DFT results

When S at the Σ17 (530)[001] symmetric tilt grain boundary in bcc Mo (interstitial, 3.46 solute atoms per nm²) is calculated with r²SCAN + Landauer transport (remark: this method missed its lab check on pure metals' clean boundaries; the solute changed the boundary's structure; may not be converged), the specific resistance added to the clean boundary's is 0.143 fΩ m², the specific resistance is 1.00 fΩ m², the mean electron reflection probability is 54.6 % and the Landauer conductance per area is 0.5442 ×10¹⁵ S/m².
When interstitial H at the asymmetric 52.2° grain boundary (3 -4 0)/(2 -11 10) (Σ75) in fcc Cu (site ranked 2 of 151 from the most stable by a learned potential, 1.04 solute atoms per nm²) is calculated with LAK + Landauer transport (remark: the same calculation in r2SCAN missed its lab check on pure metals' clean boundaries), the specific resistance added to the clean boundary's is 0.029 fΩ m², the specific resistance is 0.231 fΩ m², the mean electron reflection probability is 21.2 % and the Landauer conductance per area is 0.9190 ×10¹⁵ S/m².